When Ti<sub>3</sub>CoRh<sub>2</sub> (space group No. 123) is calculated with r2SCAN + SOC, the magnetocrystalline anisotropy K is -0.031 MJ/m³ and the MAE is -0.017 meV per magnetic atom.
When RbBaCrH<sub>6</sub> (space group No. 216) is calculated with r2SCAN + SOC, the magnetocrystalline anisotropy K is -0.0077 MJ/m³ and the MAE is -0.0066 meV per magnetic atom.
When Ti<sub>5</sub>Fe<sub>4</sub>Au (space group No. 123) is calculated with r2SCAN + SOC, the magnetocrystalline anisotropy K is 0.47 MJ/m³ and the MAE is 0.10 meV per magnetic atom.
We ran r2SCAN + SOC on Ti<sub>6</sub>Fe<sub>5</sub>Ga (space group No. 71) and found that its magnetocrystalline anisotropy K is 0.028 MJ/m³ and its MAE is 0.0058 meV per magnetic atom.